Calculated properties

At the GFN1-xTB (tight binding) level, trigonal W3NbS3Se5 (P3m1) shows a density of states within about 0.4 eV of the Fermi level of 0.349 states/eV per atom. At the DFT-PBEsol level, HfZrN2 (C2/m) (-1% biaxial strain in the (001) plane) shows a density of states within about 0.4 eV of the Fermi level of 0.307 states/eV per atom, an energy relative to the unstrained cell of 3.839 meV/atom and a mean in-plane stress, positive in tension of -5.221 GPa. According to DFT-PBEsol, tetragonal CrN (I4/mmm) (+2% biaxial strain in the (110) plane, other dimensions held) has a density of states within about 0.4 eV of the Fermi level of 0.801 states/eV per atom, a largest spin moment on one atom of 2.177 μB, an energy relative to the unstrained cell of 12.52 meV/atom and a mean in-plane stress, positive in tension of 12.46 GPa. As measured, unstrained CrN (NaCl type) has an ordered moment of 2.4 μB (for Cr, low temperature, neutron diffraction). According to DFT (LDA), Cu2CdSnTe4 (Aem2) has a density of states within about 0.4 eV of the Fermi level of 0.335 states/eV per atom. At the DFT-PBEsol level, hexagonal Zn3Y5 (P63/mcm) shows a density of states within about 0.4 eV of the Fermi level of 1.437 states/eV per atom. According to DFT-PBEsol, orthorhombic SnZnCu2SeTe3 (Ama2) has a density of states within about 0.4 eV of the Fermi level of 0.167 states/eV per atom. According to rev-vdW-DF2, trigonal Sn3Si5C8 (P3m1) (at 1.5 GPa) has a density of states within about 0.4 eV of the Fermi level of 0.187 states/eV per atom. According to rev-vdW-DF2, monoclinic Al8Pt4IrAg (P2/m) has a density of states within about 0.4 eV of the Fermi level of 0.269 states/eV per atom.